At the r2SCAN level, Fr2K(CO3)2 [C2/m] shows a reflectance at 450 nm of 5 %, a reflectance at 550 nm of 3 %, a reflectance at 633 nm of 7 % and a reflectance at 650 nm of 8 %. According to r2SCAN, Sc2ZrAu3 [No. 10] has a magnitude of CQ(Zr) of 12.9 MHz and a max. NQR freq. (Zr) of 3.77 MHz.